Computed values

According to MACE-MPA-0 (machine-learned potential), Mg2Pd2TeSeO12 [C2, #5] has a lowest zone-center optical phonon frequency (negative if imaginary) of 104.1 1/cm. According to MACE-MPA-0 (machine-learned potential), palladium sulfide [P63/mmc, #194] has a lowest zone-center optical phonon frequency (negative if imaginary) of 60.38 1/cm. According to PET-OMat-S (machine-learned potential), MgTaCo2 [Fm-3m] has a lowest zone-center optical phonon frequency (negative if imaginary) of 182.9 1/cm. At the SevenNet-0+D3(BJ) (machine-learned potential) level, CO2 [Pbcn] (at 8 GPa) shows a lowest zone-center optical phonon frequency (negative if imaginary) of -46.12 1/cm. At the PET-OMat-S (machine-learned potential) level, Sc3BiN2 [P63/mmc, #194] shows a lowest zone-center optical phonon frequency (negative if imaginary) of 39.56 1/cm. According to SevenNet-0 (machine-learned potential), TaMoRu3Co3 [P-4m2, #115] has a lowest zone-center optical phonon frequency (negative if imaginary) of 64.90 1/cm. According to PBEsol+D3(BJ), carbon disulfide [Pnma, #62] (at 1.5 GPa) has a lowest zone-center optical phonon frequency (negative if imaginary) of 34.46 1/cm. According to MACE-MPA-0 (machine-learned potential), Ca6HfS8 [Fm-3m, #225] has a lowest zone-center optical phonon frequency (negative if imaginary) of 86.32 1/cm.